DFT results

r2SCAN predicts that Sc₂Se (space group P4/nmm) has a theoretical Eg of 0.0 eV.
r2SCAN gives TeO₂ (space group C2) (at 6 GPa) a theoretical Eg of 3.2 eV. When TeO2 (amorphous) at ambient pressure is measured, the optical gap is 3.37 eV.
TM gives Sn₄Te₄SSe₃ (space group Cm) a theoretical Eg of 0.0 eV.
HSE06 gives Hg3MgSeTe3 (space group Pmm2) a theoretical Eg of 0.5 eV.
HISS predicts that Mg5CdTeS2Se3 (space group Pmm2) has a theoretical Eg of 1.4 eV.
HSE06 gives GaN (space group P4₂/mnm) a theoretical Eg of 3.2 eV. In the lab, GaN (wurtzite, P63mc) shows a band gap of 3.42 eV.
HSE06 predicts that MgAl4 (space group I4/m) has a theoretical Eg of 0.0 eV.
vdW-DF-cx predicts that SrCu₂Zn (space group R3̄m) has a theoretical Eg of 0.0 eV.